Simulation summary

rock-salt PbSe (Fm-3m), interstitial H; the study of a defect in DD-RSH-CAM (with r2SCAN+rVV10's lattice and size correction); DD-RSH-CAM formation energy of H_i⁺ at the VBM referenced to H2 gas: 1.36 eV